According to B2GP-PLYP-D3(BJ)//ωB97X-D3(BJ), the gas-phase dissociative ionization e⁻ + Mo(OMe) → Mo + OCH3⁺ (rearranged) + 2 e⁻ (remark: not checked against measurements) has a thermochemical threshold at 0 K of 10.31 eV. At the r²SCAN-D4//ωB97X-D3(BJ) level, the gas-phase dissociative ionization e⁻ + GaCl3(thf) → GaCl2(thf) + Cl⁺ + 2 e⁻ (thf: tetrahydrofuran) (remark: not checked against measurements) shows a thermochemical threshold at 0 K of 17.46 eV. According to CCSD(T)//ωB97X-D3(BJ), the electron-induced cleavage of a free CrO$_2$(OH) molecule into neutral CrO$_2$, the OH⁺ fragment ion and 2 outgoing electrons (remark: not checked against measurements; some of this molecule's thresholds have a large triples correction; spin-contaminated) has a thermochemical threshold at 0 K of 17.15 eV. According to PBE0-D3(BJ)//ωB97X-D3(BJ), e + OsI4 → I + OsI3+ + 2e (dissociative ionization, gas phase) (remark: not checked against measurements) has a thermochemical threshold at 0 K of 10.16 eV. At the ωB97M-V//ωB97X-D3(BJ) level, dissociative ionization of gaseous PtCl(CO) into Pt(CO) + Cl⁺ + 2 e⁻ by electron impact (remark: not checked against measurements; unsure, as CCSD(T) disagrees) shows a thermochemical threshold at 0 K of 16.30 eV. At the PBE0-D3(BJ)//ωB97X-D3(BJ) level, the gas-phase dissociative electron attachment e⁻ + ScH(OMe)2 → ScH(OMe) + OCH3⁻ (remark: not checked against measurements) shows a thermochemical threshold at 0 K of 3.46 eV. According to ωB97M-V//ωB97X-D3(BJ), the gas-phase dissociative ionization e⁻ + nOctSH → CH3CH2CH2CH2CH2CH2CH2CHSH⁺ + H + 2 e⁻ (parent molecule: 1-octanethiol) (remark: not checked against measurements) has a thermochemical threshold at 0 K of 10.54 eV. According to PBE0-D3(BJ)//ωB97X-D3(BJ), the reaction Rh(SiH$_3$)(g) + e⁻ → Rh⁻(g) + SiH$_3$(g) (remark: not checked against measurements; an atom's spin-orbit lowering may be too small) has a thermochemical threshold at 0 K of 1.88 eV. According to B2GP-PLYP-D3(BJ)//ωB97X-D3(BJ), the electron-impact fragmentation of HCOOH gas into the cation HOCH⁺ and the atomic anion O⁻ (parent molecule: formic acid) (remark: not checked against measurements) has a thermochemical threshold at 0 K of 14.88 eV. According to B2GP-PLYP-D3(BJ)//ωB97X-D3(BJ), the gas-phase ion-pair formation e⁻ + SiPh(OMe) → Si(OMe)⁺ + Ph⁻ + e⁻ (remark: not checked against measurements) has a thermochemical threshold at 0 K of 8.81 eV. At the ωB97M-V//ωB97X-D3(BJ) level, the gas-phase dissociative ionization e⁻ + GaF3(SMe2) → GaF2(SMe2)⁺ + F + 2 e⁻ (remark: not checked against measurements) shows a thermochemical threshold at 0 K of 12.35 eV. According to B2GP-PLYP-D3(BJ)//ωB97X-D3(BJ), the gas-phase dissociative ionization e⁻ + GeMe3(OtBu) → GeMe2(OtBu) + CH3⁺ + 2 e⁻ (remark: not checked against measurements) has a thermochemical threshold at 0 K of 13.10 eV. At the ωB97M-V//ωB97X-D3(BJ) level, the gas-phase dissociative ionization e⁻ + PH(OMe) → P(OMe)⁺ + H + 2 e⁻ (remark: not checked against measurements) shows a thermochemical threshold at 0 K of 10.95 eV. According to PBE0-D3(BJ)//ωB97X-D3(BJ), the gas-phase dissociative electron attachment e⁻ + SiMe3(NEt2) → SiMe2(NEt2) + CH3⁻ (remark: not checked against measurements) has a thermochemical threshold at 0 K of 3.78 eV. According to CCSD(T)//ωB97X-D3(BJ), the gas-phase dissociative ionization e⁻ + SbH2Me → SbHMe⁺ + H + 2 e⁻ (remark: not checked against measurements) has a thermochemical threshold at 0 K of 10.78 eV. According to PBE0-D3(BJ)//ωB97X-D3(BJ), the gas-phase dissociative electron attachment e⁻ + EtOH → CH2OH + CH3⁻ (parent molecule: ethanol) (remark: not checked against measurements) has a thermochemical threshold at 0 K of 3.64 eV. According to PBE0-D3(BJ)//ωB97X-D3(BJ), the gas-phase dissociative electron attachment e⁻ + GeHMeCl → GeHMe + Cl⁻ (remark: not checked against measurements) has a thermochemical threshold at 0 K of -0.30 eV. According to ωB97M-V//ωB97X-D3(BJ), the electron-induced cleavage of a free FeH$_2$(CO) molecule into neutral FeH$_2$, the CO⁺ fragment ion and 2 outgoing electrons (remark: not checked against measurements; a ground state's spin is unsure) has a thermochemical threshold at 0 K of 14.57 eV. At the ωB97M-V//ωB97X-D3(BJ) level, dissociative ionization of gaseous C(OH) to C + OH⁺ + 2 e⁻ by electron impact (remark: not checked against measurements) shows a thermochemical threshold at 0 K of 18.56 eV. According to CCSD(T)//ωB97X-D3(BJ), the gas-phase dissociative electron attachment e⁻ + SiH2FCl → SiHFCl⁻ + H (remark: not checked against measurements) has a thermochemical threshold at 0 K of 1.96 eV. According to B2GP-PLYP-D3(BJ)//ωB97X-D3(BJ), the dissociative attachment of a free electron to CoOF (gas phase, products CoO⁻ and F) (remark: not checked against measurements; a ground state's spin is unsure) has a thermochemical threshold at 0 K of 3.74 eV. According to PBE0-D3(BJ)//ωB97X-D3(BJ), the gas-phase dissociative electron attachment e⁻ + InMe3(OMe2) → InMe3⁻ + Me2O (remark: not checked against measurements) has a thermochemical threshold at 0 K of 0.23 eV. At the r²SCAN-D4//ωB97X-D3(BJ) level, fragmentation of a free AsS molecule into As⁺ + S⁻ by inelastic electron scattering (remark: not checked against measurements; an atom's spin-orbit lowering may be too small) shows a thermochemical threshold at 0 K of 11.95 eV. According to PBE0-D3(BJ)//ωB97X-D3(BJ), loss of neutral NH$_3$ on electron ionization of gas-phase B(NH$_3$) to leave B⁺ and 2 free electrons (remark: not checked against measurements; the neutral has a lower form) has a thermochemical threshold at 0 K of 9.39 eV. According to B2GP-PLYP-D3(BJ)//ωB97X-D3(BJ), the gas-phase dissociative ionization e⁻ + AlH2(SMe) → AlH2 + SMe⁺ + 2 e⁻ (remark: not checked against measurements) has a thermochemical threshold at 0 K of 12.98 eV. According to r²SCAN-D4//ωB97X-D3(BJ), the gas-phase dissociative electron attachment e⁻ + ZnMe(OH) → Zn(OH) + CH3⁻ (remark: not checked against measurements) has a thermochemical threshold at 0 K of 3.16 eV. At the CCSD(T)//ωB97X-D3(BJ) level, the electron-induced cleavage of a free Os(OH)$_3$ molecule into neutral Os(OH)$_2$, the OH⁺ fragment ion and 2 outgoing electrons (remark: not checked against measurements; includes a large, rough spin-orbit shift; a ground state's spin is unsure) shows a thermochemical threshold at 0 K of 16.37 eV. At the B2GP-PLYP-D3(BJ)//ωB97X-D3(BJ) level, the gas-phase dissociative ionization e⁻ + SiH2I → SiHI + H⁺ + 2 e⁻ (remark: not checked against measurements) shows a thermochemical threshold at 0 K of 16.08 eV. According to PBE0-D3(BJ)//ωB97X-D3(BJ), the gas-phase dissociative electron attachment e⁻ + VO(OiPr)3 → VO(OiPr)2 + OiPr⁻ (remark: not checked against measurements) has a thermochemical threshold at 0 K of 1.95 eV. At the ωB97M-V//ωB97X-D3(BJ) level, the gas-phase dissociative electron attachment e⁻ + GeH3(NEtMe) → GeH2(NEtMe)⁻ + H (remark: not checked against measurements) shows a thermochemical threshold at 0 K of 1.77 eV. At the ωB97M-V//ωB97X-D3(BJ) level, the gas-phase ion-pair formation e⁻ + MoO2(NMe2)2 → MoO2(NMe2)⁻ + NMe2⁺ + e⁻ (remark: not checked against measurements; a ground state's spin is unsure; the ion is taken intact, though it has a lower isomer) shows a thermochemical threshold at 0 K of 10.45 eV. According to PBE0-D3(BJ)//ωB97X-D3(BJ), the gas-phase ion-pair formation e⁻ + GaH3(PMe3) → GaH2(PMe3)⁺ + H⁻ + e⁻ (remark: not checked against measurements) has a thermochemical threshold at 0 K of 7.97 eV.